{"formula": "Ni at the coincidence interface of Rh(111) with bcc Ta(110)", "case": "one solute atom per 0.75 nm², matched at 6:5 surface cells, rotated by 19.5°, Ta strained by -0.4% and -2.4%", "xc": "GGA-PBEsol", "remark": "the same calculation in r2SCAN missed its lab check; an idealized interface, with no sites tried inside the Ta; the conductor would break within itself first", "ΔW_sep per solute atom (Rice-Wang), solute on the Rh fracture surface, negative for embrittlement [eV]": 0.04}
{"formula": "amorphous indium gallium zinc oxide with an atomic ratio of In:Ga:Zn = 2:1:2", "case": "O atom (bonded to 1 In, 1 Ga and 2 Zn; 3.13 Å from the defect) at an O vacancy (charge 0; the missing O was bonded to 1 Ga and 3 Zn; nearest metals Zn at 1.2 Å, Ga at 1.9 Å, Zn at 2.3 Å, Zn at 2.6 Å and Zn at 3.6 Å)", "xc": "r²SCAN", "remark": "such values missed their lab check; a learned potential made the glass", "¹⁷O C_Q [MHz]": -2.65, "η (EFG)": 0.85}
{"formula": "silicon-rich hydrogenated amorphous silicon nitride (SiN:H) with 13% H (modelled as Si52N56H16)", "case": "reaction Si-H + HBr → Si-Br + H2 of one molecule with one Si-H bond, at one 1.48 Å bond picked as typical, with the attacked Si bonded to 1 H and 3 N, and the leaving H to 1 Si", "xc": "r²SCAN+rVV10", "remark": "this method missed its lab check on reaction energies; the glass is a bond-switching model; the molecule splits at another bond first", "reaction energy (relative to the gas-phase molecule and pristine glass, by-product in the gas phase, negative if exothermic) [eV]": -0.81}
{"formula": "underdense amorphous InGaZnO₄ of density 5.24 g/cm³", "case": "O atom (neighbours Ga at 1.81 Å (which has 4 O), Ga at 1.84 Å (4 O), Zn at 2.01 Å (4 O)), defect-free, melt-quenched sample 8, broadened by 1 eV, energy scale aligned to the experimental peak of ZnO", "xc": "r²SCAN with half a core hole", "remark": "not checked against measurements; a learned potential made the glass", "peak absorption cross section at the oxygen K edge (1st peak out of 3) [Mb]": 1.18, "oxygen K-edge photoabsorption cross section at peak 2 of 3 [Mb]": 1.21, "O K-edge XAS peak height (absolute cross section, 3rd of 3 peaks) [Mb]": 0.50}
{"formula": "near-interface Ga dangling bond with three N back-bonds at SiO₂ on both polar faces of Al₀.₂₅Ga₀.₇₅N", "case": "0.6 Å into the Al0.25Ga0.75N from interface 1, the metal face, (0001), of Al0.25Ga0.75N against SiO2, total charge 0, reaction: Ga-F + H2O → Ga-OH + HF", "xc": "r²SCAN + transition-state theory with a kT/h prefactor", "remark": "one path at one site in one model; not checked against measurements", "log10(kf/s⁻¹) with zero-point energy correction at 125 °C": -1.5, "log10(kf/s⁻¹) with zero-point energy correction at 400 °C": 4.6}
{"formula": "amorphous indium gallium zinc oxide with an atomic ratio of In:Ga:Zn = 2:1:3", "case": "O atom (neighbours Zn at 2.03 Å (which has 4 O), In at 2.10 Å (5 O), Zn at 2.17 Å (5 O), In at 2.17 Å (6 O); 3.36 Å from the defect) at an O vacancy (charge 0; the missing O was bonded to 2 In and 2 Zn; nearest metals Zn at 1.4 Å, In at 1.8 Å, Zn at 1.9 Å, In at 2.5 Å and In at 3.5 Å)", "xc": "r²SCAN", "remark": "such values missed their lab check; a learned potential made the glass", "¹⁷O C_Q [MHz]": 1.94, "η (EFG)": 0.52}
{"formula": "gaseous YCl3(thf)", "case": "name: trichloro(tetrahydrofuran)yttrium", "xc": "binary-encounter-Bethe (BEB) theory on G0W0 levels//ωB97X-D3(BJ)", "remark": "not checked against measurements", "Maxwellian electron-impact ionization rate coefficient at Te = 2 eV [m³/s]": 5.7e-16, "Maxwellian electron-impact ionization rate coefficient at Te = 3 eV [m³/s]": 5.2e-15, "Maxwellian electron-impact ionization rate coefficient at Te = 5 eV [m³/s]": 3.6e-14, "Maxwellian electron-impact ionization rate coefficient at Te = 10 eV [m³/s]": 1.9e-13}
{"formula": "amorphous In-Ga-O with In:Ga = 1:1", "case": "O atom (neighbours Ga at 1.86 Å (which has 4 O), In at 2.19 Å (5 O), In at 2.21 Å (6 O), In at 2.45 Å (6 O); 2.72 Å from the defect) at interstitial H (charge -1; as H on metal; nearest metals In at 1.8 Å, In at 2.1 Å, In at 3.1 Å, Ga at 3.3 Å and Ga at 3.3 Å)", "xc": "r²SCAN ΔSCF", "remark": "not checked against measurements; a learned potential made the glass; usually not the lowest form at this charge; includes a lasting rearrangement of the glass; without the cell's charged background, about 0.2 eV higher per unit of positive charge", "O 1s core-level binding energy shift relative to the O average in the defect-free film [eV]": -0.04}
{"formula": "reaction Ru(cymene)(chd)* → Ru(cymene)* + chd* on Ru(10-15) precovered with 5.9 CO per nm²", "case": "1.69 nm² cell, chd: 1,3-cyclohexadiene, cymene: p-cymene", "xc": "harmonic transition-state theory on RPBE//rev-vdW-DF2", "remark": "an adsorbate's ring lies on the surface, and has nearly left its metal; may be too fast, as any rise to the separated fragments isn't counted; the reactant is unbound in this method, so this means little", "200 °C forward rate constant, log10(k/s⁻¹)": 9.2, "300 °C forward rate constant, log10(k/s⁻¹)": 10.0, "400 °C forward rate constant, log10(k/s⁻¹)": 10.5}
{"formula": "cristobalite-like GeSe₂", "sg": "#122", "case": "Mn_Ge", "xc": "DD-RSH-CAM", "remark": "this method missed its lab check on levels", "free-to-bound emission linewidth at room temperature (electron capture in charge state -1) [eV]": 0.22}
{"formula": "gas-phase abstraction Ir(acac)(CO)2 + O → Ir(CH3C(O)CHC(CH2)O)(CO)2 + OH", "case": "acac: acetylacetonate", "xc": "PW6B95-D3(BJ)//ωB97X-D3(BJ)", "remark": "the same calculation in ωB97M-V missed its lab check on activation energies", "H(TS) − H(separated reactants) at 298 K for triplet step 2 of 2 [kJ mol⁻¹]": 8.4}
{"formula": "an O vacancy near the interface of amorphous HfO2 on amorphous SiO2", "case": "5.5 Å into the amorphous HfO2 from interface 1", "xc": "TASK", "remark": "one site in one model; the same calculation in HSE06 missed its lab check", "(+1/0) charge transition level above the a-HfO₂ VBM [eV]": 4.10}
{"formula": "fluorine substituting for oxygen in amorphous indium gallium oxide with In:Ga = 1:2", "xc": "HISS", "remark": "a learned potential made the glass; not checked against measurements", "standard deviation over sites of the Fermi level, counted upwards from the conduction band minimum, at which the ion takes two electrons and parts into a neutral O vacancy and a distant ion (charge +1) [eV]": 0.27}
{"formula": "single layer of MoS₂", "case": "one impact of a neutral 25 eV Ne atom, normal incidence, impact parameters 1.44 Å and 1.89 Å to two topmost S atoms, T = 0 K", "xc": "r²SCAN molecular dynamics", "remark": "one trajectory, not a mean", "projectile–Mo distance of closest approach [Å]": 1.73, "projectile–S distance of closest approach [Å]": 1.67, "largest kinetic energy acquired by a recoiling S atom of the target [eV]": 2.34, "largest kinetic energy acquired by a recoiling Mo atom of the target [eV]": 2.14}
{"formula": "O(2×1)/W(110) with threefold-hollow adsorption at θ_O = 0.5", "case": "surface W atom (bonded to H, O and 10 W, and to Si of the adsorbate; 1.1 Å below the adsorbate-free surface's top heavy atom) beside the adsorbed product of the step SiH3(NiPr2) → SiH3* + NiPr2*, coverage 0.88 × 10¹⁴ cm⁻²", "xc": "r²SCAN ΔSCF on r²SCAN+rVV10 geometries", "remark": "its lab check passed, but had no case like this; the product may have lower forms", "EB(W 4f7/2) (EF = 0, calibrated to one experimental line) [eV]": 31.50, "W 4f7/2 binding energy shift relative to the substrate peak [eV]": 0.11, "initial-state term of ΔEB(W 4f7/2) relative to the substrate line [eV]": 0.22, "relaxation contribution to the W 4f7/2 chemical shift with respect to the substrate peak [eV]": -0.11}
{"formula": "Ti2CN", "sg": "I41/amd", "case": "Ga on Ti's site, an ordered alloy", "xc": "optB86b-vdW on r²SCAN geometries", "remark": "not checked against measurements", "solution energy of Ga relative to bulk Ga and bulk Ti [eV]": 4.70}
{"formula": "HCHO* → HCO* + H* on Rh(111) already carrying 9.9 × 10¹⁴ CO/cm²", "case": "lateral cell area: 1.01 nm²", "xc": "harmonic transition-state theory on r²SCAN+rVV10//rev-vdW-DF2", "remark": "the same calculation in rev-vdW-DF2 missed its lab check on clean surfaces' barriers; the barrier may be too high, as the path starts above the reactants' lowest state; any barrier to entering the layer is left out; the slab's lower magnetic state isn't used", "log10 of the reactive sticking probability at 300 °C, assuming no blocking by the layer": -0.1}
{"formula": "amorphous Ga-Zn-O with Ga:Zn = 1:2", "case": "Ga atom (neighbours O at 1.82, 1.83 and 1.86 Å; nearest metal Zn at 2.98 Å; 1.74 Å from the defect) with the most spin in its sphere at an O vacancy (charge +1; the missing O was bonded to 3 Ga and 1 Zn; nearest metals Ga at 1.7 Å, Ga at 1.9 Å, Ga at 2.3 Å, Zn at 2.4 Å and Ga at 3.1 Å)", "xc": "r²SCAN", "remark": "not checked against measurements; a learned potential made the glass; this method's Ga and In couplings were 30 to 70% too small in two measured radicals; the isotropic part lacks core polarization; this form is never the stable one in HSE06", "isotropic component of the ⁶⁹Ga hyperfine coupling tensor [MHz]": 792, "⁶⁹Ga hyperfine tensor eigenvalue closest to zero [MHz]": 738, "⁶⁹Ga HFC tensor principal value of intermediate magnitude [MHz]": 740, "⁶⁹Ga hyperfine tensor eigenvalue of greatest magnitude [MHz]": 900}
{"formula": "amorphous-phase TiSi₂O₆", "case": "reaction Ti-O + NH3 → Ti-NH2 + H-O of one molecule with one Ti-O bond, representative scissile bond of 1.93 Å, attacked Ti center 5-fold coordinated by O, departing O 3-fold by Ti, angled 92° and 128° from that bond", "xc": "rev-vdW-DF2 on r²SCAN+rVV10 geometries", "remark": "barely checked against measurements; a learned potential made the glass; other bonds change too; probably about 0.2 eV too low, to judge by coupled cluster on molecules; the search is unsure in glasses with a metal", "energy of the transition state with respect to the separated reactants (free molecule and glass) [eV]": 1.09}
{"formula": "shorted thin-film capacitor of wurtzite-structured Ga₀.₆₇Sc₀.₃₃N(0001) with Al-terminated IrAl(001) as top and bottom electrodes", "case": "8 cation layers, cation-ordered alloy with the minority species in zigzag chains, CsCl-structured IrAl strained into lattice match with the film, sharp-interface monodomain model", "xc": "spin-polarized r²SCAN+rVV10 on geometries relaxed without spin", "remark": "the same calculation in r2SCAN+rVV10 missed its lab check; includes any change in the interface's bonding", "electron barrier change ΔΦn upon polarization switching (away from the electrode minus toward it) [eV]": -1.22}
{"formula": "OH-terminated α-cristobalite SiO₂(101) with 4.9 OH nm⁻² as single silanols", "case": "reaction Ga-O-H* + Zr(NMe2)4 → Ga-O-Zr(NMe2)3* + HNMe2 (next cycle's ligand exchange; following O-H* + GaMe3 → O-GaMe2* + CH4 and then O-GaMe2* + H2O → O-GaMe(OH)* + CH4 and then O-GaMe(OH)* + H2O → O-Ga(OH)2* + CH4; the grafted Ga is bonded to one O and one OH of the surface), lateral cell size 1.63 nm²", "xc": "HSE06-D3(BJ)//r²SCAN+rVV10 with a ωB97M-V cluster correction", "remark": "not checked against measurements; other bonds change too; the starting surface has a lower form", "ΔE_rxn (separated reactants → separated products) [eV]": -1.41, "ΔE_rxn from separated reactants to products still adsorbed on the surface [eV]": -3.26, "energy required to desorb the gaseous product [eV]": 1.85}
{"formula": "bare TiO₂ anatase (101) surface", "case": "O atom (bonded to O and 2 Ti of the surface) of adsorbed atomic O, coverage 0.86 × 10¹⁴ cm⁻²", "xc": "r²SCAN ΔSCF on r²SCAN+rVV10 geometries", "remark": "not checked against measurements", "O 1s binding energy shift relative to O bonded to 2 H in gas-phase H₂O [eV]": -1.83, "O 1s binding-energy shift excluding final-state relaxation, relative to O coordinated to 2 H in gaseous H₂O [eV]": 2.63, "O 1s core-level shift minus its initial-state part, relative to O bonded to 2 H in gas-phase H₂O [eV]": -4.46}
{"formula": "hydroxylated rutile SnO₂(110) slab, 4.7 terminal OH and 4.7 μ-OH per nm²", "case": "Ga atom (in C4H10Ga; bonded to 2 C, and to 2 O of the surface) of the adsorbed product of the step O-H* + GaEt3 → O-GaEt2* + C2H6, coverage 0.78 × 10¹⁴ cm⁻²", "xc": "HSE06 ΔSCF on r²SCAN+rVV10 geometries", "remark": "its lab check passed, but had no case like this; its calibration, in a metal, may not carry over; the product may have lower forms", "Ga 2p3/2 BE (vs. E_vac of the adsorbate-free surface, one-point calibration to experiment) [eV]": 1122.12}
{"formula": "bare β-Si3N4(0001)", "case": "C atom (in C8H12Pt; bonded to 3 H and Pt; C-Pt 2.00 Å) of reacted Pt(MeCp)Me3 (split into C9H15Pt (on N and Si) and H (on N)), coverage 0.67 per nm²", "xc": "r²SCAN ΔSCF on r²SCAN+rVV10 geometries", "remark": "not checked against measurements; the surface is metastable, as it has a lower form; other products may be lower", "core-level C 1s binding-energy shift (relative to C bonded to 3 H and Pt in gaseous Pt(MeCp)Me3) [eV]": 1.13, "initial-state part of the C 1s shift (relative to C bonded to 3 H and Pt in gaseous Pt(MeCp)Me3) [eV]": 2.46, "final-state (screening) part of the C 1s shift (relative to C bonded to 3 H and Pt in gaseous Pt(MeCp)Me3) [eV]": -1.33}
{"formula": "monoclinic HfO₂", "case": "Y_Hf–Hᵢ pair, total spin moment of 1 μB in the +1 charge state and 0 μB in the 0 charge state", "xc": "HSE", "remark": "such values missed their lab check", "effective vibrational quantum ħΩ at charge +1 along the generalized coordinate Q between charge states +1 and 0 [meV]": 25, "lattice relaxation energy in charge state 0, starting from the relaxed structure of charge state +1 [eV]": 1.29, "Huang–Rhys S of the final charge state 0 after a vertical transition at the geometry of charge state +1": 39, "effective vibrational quantum ħΩ at charge 0 along the generalized coordinate Q between charge states +1 and 0 [meV]": 28, "free-to-bound emission linewidth at 0 K (electron capture in charge state +1) [eV]": 0.54}
{"formula": "an O vacancy in amorphous In-Y oxide (In:Y = 5:1)", "xc": "HSE", "remark": "a learned potential made the glass; not checked against measurements; the RPA puts such levels lower in energy; some of its traps are shallow in r2SCAN, and may ionise in a larger cell; leaves out sites that trap nothing; at some sites another trap is over 1 eV lower", "spread (1σ) of the +2/0 defect transition level over sites [eV]": 0.44, "std. dev. of ε(+2/0) across sites, each charge state taken after any hop to lower energy [eV]": 0.58, "SD over sites of the +2/0 charge transition level, without a site change between charge states [eV]": 0.53}
{"formula": "hfac⁺ (rearranged) + PdH + 2 e⁻ dissociative-ionization channel of e⁻ + PdH(hfac) in the gas phase", "case": "hfac: hexafluoroacetylacetonato", "xc": "B2GP-PLYP-D3(BJ)//ωB97X-D3(BJ)", "remark": "not checked against measurements", "thermochemical reaction threshold ΔE(0 K) [eV]": 13.03}
{"formula": "CF2 adsorbed on AlN(10-10), with one F on each top Al and one H on each top N", "case": "coverage 1.08 per nm², reacted: CF3 (with F from the surface, on Al)", "xc": "r²SCAN+rVV10", "remark": "not checked against measurements; other products may be lower", "reactive adsorption energy E_ads vs. gas-phase adsorbate (more negative = stronger binding) [eV]": -0.52}
{"formula": "amorphous In-Zn-O with In:Zn = 2:1", "case": "O atom (neighbours In at 2.17 Å (which has 5 O), In at 2.18 Å (6 O), In at 2.20 Å (6 O), In at 2.26 Å (6 O)), defect-free, melt-quenched sample 4, broadened by 1 eV, energy scale aligned to the experimental peak of ZnO", "xc": "r²SCAN with half a core hole", "remark": "not checked against measurements; a learned potential made the glass", "peak absorption cross section at the oxygen K edge (1st peak out of 3) [Mb]": 1.06, "oxygen K-edge photoabsorption cross section at peak 2 of 3 [Mb]": 0.99, "O K-edge XAS peak height (absolute cross section, 3rd of 3 peaks) [Mb]": 0.40}
{"formula": "ScAl", "sg": "#221", "case": "isolated [111] nanowire with a diameter of 0.77 nm, made, wire stoichiometry Al₇Sc₇, 14 atoms in the 1D unit cell", "xc": "PBEsol on rescaled r²SCAN geometries", "remark": "this method missed its lab check on elements' work functions; partly reconstructed from the ideal cut", "workfunction ϕ [eV]": 3.58}
{"formula": "SiF₂N(CH₃)₂(ads) → SiFN(CH₃)₂(ads) + F(ads) on Si-terminated Mo₅Si₃(110)", "xc": "harmonic transition-state theory on r²SCAN+rVV10//rev-vdW-DF2", "remark": "the same calculation in rev-vdW-DF2 missed its lab check on barriers", "200 °C forward rate constant, log10(k/s⁻¹)": 4.4, "300 °C forward rate constant, log10(k/s⁻¹)": 6.2, "400 °C forward rate constant, log10(k/s⁻¹)": 7.4, "log10 kb (s⁻¹ per site, unit coverages) at 300 °C": 8.8}
{"formula": "gas-phase protolysis Ni(Me-amd)2 + N2H4 → Ni(Me-amd)(NH2NH) + HMe-amd", "case": "HMe-amd: N,N'-dimethylacetamidine, Me-amd: N,N'-dimethylacetamidinate", "xc": "transition-state theory with Eckart tunneling on ωB97M-V//ωB97X-D3(BJ)", "remark": "this method missed its lab check on rates; overstated, as the saddle lies below the reactants", "log10 k at 100 °C (high-pressure limit, k in cm³ molecule⁻¹ s⁻¹)": -13.4, "log10 k at 200 °C (high-pressure limit, k in cm³ molecule⁻¹ s⁻¹)": -12.4, "log10 k at 300 °C (high-pressure limit, k in cm³ molecule⁻¹ s⁻¹)": -12.6, "log10 k at 400 °C (high-pressure limit, k in cm³ molecule⁻¹ s⁻¹)": -12.8}